1. additional nickel atom in the amorphous Al2SiO5 matrix, in charge state 0, mean value across supercells: r2SCAN (remark: a learned potential made the glass) Bader charge of Ni at the start of migration 0.03 e, total spin moment at the initial state (IS) of the hop 0.0 μB, first-neighbor distance of Ni at the starting point of the migration path 1.85 Å, strain energy of the glass in the initial state of migration 0.73 eV
2. an extra Ni atom in fluorosilicate glass (SiOF) with 7% F, charge +1, mean over cells: r2SCAN (remark: the glass is a bond-switching model) Bader charge of Ni at the start of migration 0.76 e, total spin moment at the initial state (IS) of the hop 1 μB, first-neighbor distance of Ni at the starting point of the migration path 1.99 Å, strain energy of the glass in the initial state of migration 0.58 eV
3. Ta5N6 (space group P63/mcm, No. 193), Ni_i: r2SCAN Bader charge on Ni 0.49 e, magnetic moment on the Ni atom 0 μB, Ω_rel 5.2 Å3, minimum Ni-N distance 1.90 Å
4. clean (010)-oriented NiSi surface (Pnma convention, b shorter than a and c), surface Ni atom (bonded to 4 Si, and to 2 C of the adsorbate; 0.3 Å above the adsorbate-free surface's top heavy atom) beside intact adsorbed pyrrole, θ = 0.89 nm⁻²: r2SCAN on r2SCAN+rVV10 geometries (remark: the thin slab distorts; the surface is metastable, as it has a lower form) Bader charge on Ni in the ground state -0.29 e, q_Bader(Ni) with the core hole (hole charge included) 0.03 e
5. additional nickel atom in the amorphous Zn2SiO4 matrix, total cell charge +1, mean over cells of the lowest-energy site: r2SCAN (remark: a learned potential made the glass) Bader charge on the Ni atom 0.79 e, net spin moment 1 μB
6. an extra Ni atom in densified amorphous SiO2, charge 0, mean over cells' lowest sites: r2SCAN (remark: the glass is a bond-switching model) Bader charge on the Ni atom 0.45 e, net spin moment 1 μB
7. an extra Ni atom in amorphous Y2Si2O7, charge +1, mean over cells' lowest sites: r2SCAN (remark: a learned potential made the glass) Bader charge on the Ni atom 0.69 e, net spin moment 1 μB